DFT results

| formula | space group | system | functional | result | measured |
|---|---|---|---|---|---|
| WC (tungsten carbide) | No. 129 | - | LDA | optical reflectivity at a wavelength of 589 nm 59.78 %; n at 589 nm 2.034; absorption index k at 589 nm 3.320; n at 193 nm 2.537; absorption index k at 193 nm 2.097 | - |
| CdCuTiSe₄ | No. 82 | - | PBEsol | optical reflectivity at a wavelength of 589 nm 35.72 %; n at 589 nm 3.600; absorption index k at 589 nm 1.115; n at 193 nm 1.804; absorption index k at 193 nm 1.585 | - |
| Pd₅ZnBi | No. 123 | +2% isotropic strain within the (001) plane | r2SCAN | optical reflectivity at a wavelength of 589 nm 64.72 %; n at 589 nm 2.513; absorption index k at 589 nm 4.019; n at 193 nm 1.214; absorption index k at 193 nm 1.587 | - |
| BaLuMn₂O₆ | No. 123 | - | PBEsol | optical reflectivity at a wavelength of 589 nm 15.72 %; n at 589 nm 2.009; absorption index k at 589 nm 0.693; n at 193 nm 2.215; absorption index k at 193 nm 1.073; min. optical phonon freq. at Γ (imag. as negative) -109.0 cm-1 | - |
| NiAu2 | Cmcm | - | TM | optical reflectivity at a wavelength of 589 nm 62.39 %; n at 589 nm 2.612; absorption index k at 589 nm 3.838; n at 193 nm 1.503; absorption index k at 193 nm 1.586 | - |
| Hf₂ZrSiS₈ | No. 111 | - | HSE12s | optical reflectivity at a wavelength of 589 nm 30.62 %; n at 589 nm 3.395; absorption index k at 589 nm 0.508; n at 193 nm 2.059; absorption index k at 193 nm 2.244 | - |
| Ca₂OsBiO₆ | No. 148 | -3% (0001) biaxial strain, out-of-plane dimension fixed | PBEsol | optical reflectivity at a wavelength of 589 nm 20.02 %; n at 589 nm 2.474; absorption index k at 589 nm 0.553; n at 193 nm 1.967; absorption index k at 193 nm 1.244 | - |
| Lu₃FeO₆ | No. 36 | at the lattice parameters of La₃FeO₆ | r2SCAN | optical reflectivity at a wavelength of 589 nm 13.09 %; n at 589 nm 2.134; absorption index k at 589 nm 0.000; n at 193 nm 2.276; absorption index k at 193 nm 0.702 | - |
| Sc₄Ru | No. 166 | - | LDA | optical reflectivity at a wavelength of 589 nm 52.15 %; n at 589 nm 3.606; absorption index k at 589 nm 2.988; n at 193 nm 0.840; absorption index k at 193 nm 1.884 | - |
| CaZrPb₂O₆ | No. 216 | - | HSE06+BSE | optical reflectivity at a wavelength of 589 nm 16.90 %; n at 589 nm 2.396 | - |
| L12 titanium trialuminide | - | -1.5% isotropic strain within the (001) plane | WC | optical reflectivity at a wavelength of 589 nm 51.90 %; n at 589 nm 3.278; absorption index k at 589 nm 2.993; n at 193 nm 0.795; absorption index k at 193 nm 3.204 | - |
| NbCo₂Ag | No. 221 | - | LAK | optical reflectivity at a wavelength of 589 nm 56.52 %; n at 589 nm 3.977; absorption index k at 589 nm 3.437; n at 193 nm 1.074; absorption index k at 193 nm 2.066 | - |
| Hf₆CoGa₂ | No. 189 | at a pressure of 8 GPa | PBEsol | optical reflectivity at a wavelength of 589 nm 51.68 %; n at 589 nm 3.493; absorption index k at 589 nm 2.955; n at 193 nm 1.532; absorption index k at 193 nm 2.234 | - |
| Hf₄N₂AsS | No. 187 | at the lattice parameters of Hf₄C₂AsS | r2SCAN | optical reflectivity at a wavelength of 589 nm 54.62 %; n at 589 nm 3.063; absorption index k at 589 nm 3.239; n at 193 nm 1.988; absorption index k at 193 nm 1.578 | - |
| alpha-PbO2-type SnO2 | Pbcn | -4.5% biaxial strain in the (100) plane, other dimensions held | HSE06+BSE | optical reflectivity at a wavelength of 589 nm 11.09 %; n at 589 nm 1.998 | unstrained SnO2 (rutile, P42/mnm): refractive index = 2.006 |
| Nb₃MoRu₂ | No. 123 | -1.5% axial strain in the [001] direction | PBEsol | optical reflectivity at a wavelength of 589 nm 66.33 %; n at 589 nm 4.223; absorption index k at 589 nm 4.785; n at 193 nm 0.923; absorption index k at 193 nm 3.137 | - |